[r²SCAN+rVV10] one In atom on free-standing monolayer 1T-PtSe2 with one Se vacancy in the upper face (remark: not checked against measurements; may not be converged; the highest hop lies on one face, not in the crossing): through-layer migration barrier for an atom landing on the upper face, relative to its landing site = 1.54 eV, through-layer migration barrier for an atom landing on the lower face, relative to its landing site = 0.87 eV, energy barrier for passing through the monolayer from its lowest-energy site = 1.66 eV
[ωB97X-D3(BJ)] gaseous HfOCl⁺, singlet, cation of: chlorooxohafnium: Hirshfeld charge of the hafnium atom = 1.43 e, Hirshfeld charge of the oxygen atom = -0.36 e, Hirshfeld charge of the chlorine atom = -0.06 e
[r²SCAN with HSE06 band edges] zinc-blende GaAs [F-43m], Bi on Ga's site: zero-phonon transition energy for hole capture by the q = 0 defect = 0.77 eV
[r²SCAN-D4//ωB97X-D3(BJ)] gas-phase reaction Mo(CO)5 + Si(OH)(NH2)3 → MoH(OSi(NH2)3)(CO)5, second reactant: a molecular model of a silanol on nitride; surface modeled: silicon nitride (remark: not checked against measurements; the pair has a much lower bound form, so the molecule may stay on the site instead; the product's new H bridges the metal and a ligand's carbon): ΔH_rxn at 298 K = 24.9 kJ mol⁻¹
[HSE06 + Boltzmann transport with a constant mean free path] Hf2Pt3 [I4/mmm], crystal structure from r2SCAN (remark: the same calculation in r2SCAN missed its lab check; the lattice has imaginary phonons at 295 K in one or more functionals; a component's sign depends on the scattering that is assumed): low-field Hall coefficient R0 for H ∥ a at T = 295 K = 1.57 ×10⁻¹⁰ m³/C, normal Hall coefficient at 295 K in a weak magnetic field parallel to c (negative for n-type conduction) = 0.180 ×10⁻¹⁰ m³/C, direction-averaged ordinary low-field Hall coefficient RH at 295 K (negative for electrons) = 1.10 ×10⁻¹⁰ m³/C
[r²SCAN+rVV10] amorphous HfO2 with 6.7 OH/nm² after adsorption of 0.8 HF/nm², 1.20 nm² surface cell (remark: a rebuilt layer, which a real surface needn't reach; from a provisional projection; one patch of a glass that a learned potential made): F-Hf ICOHP (avg.), added F attached to 1 Hf = -6.02 eV, mean BO(F–Hf) by ICOBI, added F bonded to 1 Hf = 0.67
[LAK on r²SCAN geometries] amorphous In-Ga-Zn oxide (In:Ga:Zn = 1:1:4), O atom (bonded to 3 Zn; to 4 Zn without the defect; 2.97 Å from the defect) at an O vacancy holding one H (charge +1; as H on metal; the missing O was bonded to 1 Ga and 3 Zn; nearest metals Ga at 1.7 Å, Zn at 1.9 Å, Zn at 2.5 Å, Zn at 2.6 Å and Zn at 3.2 Å) (remark: such values missed their lab check; a learned potential made the glass; includes a lasting rearrangement of the glass): ¹⁷O quadrupolar coupling constant C_Q = 3.79 MHz
[rev-vdW-DF2] loss of one H atom from adsorbed CH3CCH to the surface, forming CH2CCH* and H*, on Al-terminated RuAl(100) (remark: this method missed its lab check; the program warned about an electronic state): activation energy from the adsorbed reactant = 1.47 eV
[DFT-r2SCAN] amorphous In-Ga-Zn oxide (In:Ga:Zn = 1:1:2), In atom (bonded to 6 O; 3.93 Å from the defect) at an O vacancy holding one H (charge +1; as H on metal; the missing O was bonded to 3 In and 1 Zn; nearest metals Zn at 1.9 Å, In at 2.2 Å, In at 2.3 Å, In at 2.7 Å and Zn at 3.6 Å) (remark: not checked against measurements; a learned potential made the glass; includes a lasting rearrangement of the glass; without the cell's charged background, about 0.2 eV higher per unit of positive charge; with the core hole its sign may differ): In 1s binding energy shift without final-state effects, relative to the In average in the defect-free film = -0.07 eV, initial-state In 1s core-level binding energy shift relative to the same atom in the defect-free structure = 0.21 eV
[harmonic transition-state theory on rev-vdW-DF2] the reaction cyclo[CH2CH2CHCHCH]* → CpH* + H* on Si-terminated TaSi2(10-12) (remark: this method missed its lab check on barriers): log10 of the rate constant of the forward reaction in s⁻¹ at 200 °C = 4.0, log10 of the rate constant of the forward reaction in s⁻¹ at 300 °C = 5.7, log10 of the rate constant of the forward reaction in s⁻¹ at 400 °C = 6.9, log10 of the site-normalized backward rate constant in s⁻¹ at unit coverages, 300 °C = 6.9
[scalar-relativistic r²SCAN] an isolated pair of neutral He and Y atoms, lowest electronic state found, the interaction energy over the bare nuclei's repulsion (remark: not checked against measurements): screening function φ(0.3 Å) = 0.188, screening function φ(0.35 Å) = 0.159, screening function φ(0.4 Å) = 0.134, screening function φ(0.45 Å) = 0.113, screening function φ(0.5 Å) = 0.0943, screening function φ(0.6 Å) = 0.0665
[transition-state theory with Eckart tunneling on r²SCAN-D4//ωB97X-D3(BJ)] gas-phase formation of SiH2ClSiCl3 and SiCl4 from SiH2Cl2 and Si2Cl6 by silylation (remark: not checked against measurements): log₁₀ of the rate coefficient in cm³ molecule⁻¹ s⁻¹ at 100 °C in the high-pressure limit = -52.0, log₁₀ of the rate coefficient in cm³ molecule⁻¹ s⁻¹ at 200 °C in the high-pressure limit = -44.2, log₁₀ of the rate coefficient in cm³ molecule⁻¹ s⁻¹ at 300 °C in the high-pressure limit = -39.1, log₁₀ of the rate coefficient in cm³ molecule⁻¹ s⁻¹ at 400 °C in the high-pressure limit = -35.5
[HSE06 (relaxed in HSE06)] substitutional nitrogen impurity (N_O) in an amorphous oxide of Ga and Zn in the atomic ratio 5:1, on a threefold-coordinated O site with Ga neighbors at 1.83, 1.84 and 1.92 Å in the pristine host (remark: a learned potential made the glass; not checked against measurements, and a related check on crystals missed; one site in one model): energy of the oxygen vacancy filling reaction with half a molecule of N2 (defect charge 0 unfilled and -1 filled, Fermi level at the conduction band minimum, negative if favoured) = -0.72 eV, energy of the oxygen vacancy filling reaction with half a molecule of N2 (defect charge +2 unfilled and -1 filled, Fermi level at the conduction band minimum, negative if favoured) = -3.28 eV
[r²SCAN + a Boltzmann-Landauer line model] polycrystalline fcc Au interconnect line with a 1 nm nonconducting liner, trench twice as deep as wide, 295 K, diffuse walls, grain length a third of the conductor's width (remark: not checked against measurements; some of the line model's inputs missed their lab checks; the functionals differ widely on the bulk resistivity; the grain boundaries' resistance may not be converged; the grain boundaries' resistance may depend on the cell): R/L (w_trench = 12 nm) = 691 Ω/μm
[HSE06 on r²SCAN geometries] amorphous InGaZnO_x (In/Ga/Zn molar ratio 2/1/1), In atom (bonded to 5 O; 3.13 Å from the defect) at interstitial H (charge +1; as a hydroxyl; nearest metals In at 2.5 Å, Ga at 2.7 Å, In at 2.7 Å, In at 2.8 Å and In at 3.1 Å) (remark: such values missed their lab check, which had only other elements; a learned potential made the glass): QCC C_Q for In-115 = -247 MHz
[HSE06 on r²SCAN geometries] germanium-doped R3m InGaZnO4 with a dopant concentration of 3.1×10²¹ cm⁻³ (25% of the zinc sites), Ga/Zn layer-ordered crystal, periodic neutral dopants, pristine r2SCAN cell, no SOC (remark: not checked against measurements): cell volume times rms matrix element of the dopant potential between conduction states separated by 1.12 Å⁻¹ and lying 2.69 eV from the band edge = 67 eV Å³
[r²SCAN + Landauer transport] hcp-Ru Σ7 (0001) twist GB with Co at the boundary, taking the place of ruthenium atoms, 2.26 solute atoms per square nanometre (remark: this method missed its lab check on pure metals' clean boundaries; what a magnetic solute adds depends strongly on the functional; the functionals differ on the solute's moment; may not be converged): RA_doped − RA_clean = 0.016 fΩ m², RA product = 0.643 fΩ m², mean electron reflectivity = 52.0 %, ballistic Landauer conductance per unit area = 0.8088 ×10¹⁵ S/m²
[DFT-r2SCAN] extra K atom in porous organosilicate glass (SiCOH) with two methyl groups to three Si, charge state q = +1, lowest-energy site per supercell, averaged over supercells (remark: the glass is a bond-switching model): electrons lost by K according to Bader charge analysis = 0.91 e, total spin moment M_tot = 0 μ_B
[PBEsol (partly with r²SCAN force constants) + T-matrix and Boltzmann transport] 4H-silicon carbide [P63mc], Se substitutional on C (Se(C)), 4H, hexagonal carbon site, +2 charge state, defect density 1e20 cm⁻³, electron-phonon scattering neglected, relaxation time approximation at 300 K (remark: the same calculation in r2SCAN missed its lab check on dopants that give free carriers; the defect's scattering is probably a little low): ν at 50% cumulative κL = 2.6 THz, Λph at 50% cumulative κph = 1500 nm
[rev-vdW-DF2//r²SCAN+rVV10] tBuNH2 adsorbed on Si(100)-(2×1), with one H on each dimer atom, coverage 0.85 per nm², intact (remark: not checked against measurements): E_slab+ads − E_slab − E_ads,free = -0.30 eV
[r²SCAN+rVV10] SbBr3-adsorbed hydroxylated α-Al2O3 (0001) surface, 15.3 bridging OH groups/nm², molecular adsorption, coverage 0.73 nm⁻² (remark: not checked against measurements): E_slab+ads − E_slab − E_ads,free = -1.31 eV
[r²SCAN+rVV10] antipolar orthorhombic (Pbca) Hf0.5Zr0.5O2 with Gd on 6.25% of the cation sites and compensating vacancies on 1.56% of the O sites, clamped to the polar phase's (001) plane at -3% biaxial strain, in its own lowest orientation, one quasi-random Hf15Zr15Gd2O63 cell: average Bader charge of Gd = 2.19 e, average Bader charge of Hf = 2.72 e, average Bader charge of Zr = 2.68 e, average Bader charge of O = -1.36 e
[PW6B95-D3(BJ)//ωB97X-D3(BJ)] the product complex of the gas-phase reaction MoOF4 + Si(OSiH3)3 → MoOF3 + SiF(OSiH3)3, doublet; second reactant: a molecular model of an E′ centre, which is a threefold Si with an unpaired electron; surface modeled: silica (remark: not checked against measurements): 298 K enthalpy referenced to the isolated reactants = -356.4 kJ mol⁻¹
[PBEsol on r²SCAN+rVV10 geometries] Al in place of Hf at the 180° domain wall on (100) in polar orthorhombic (Pca21) Hf0.5Zr0.5O2, with the tetragonal pattern reversed and the polar layers in register, cations ordered in planes that alternate along c, charge -1, defect at (0, 0, 0) of the non-polar parent's cell, one defect per 51 Å² of wall, wall moving with oxygen crossing the cation plane (remark: not checked against measurements): domain-wall motion barrier without the defect, for the same wall area = 0.116 eV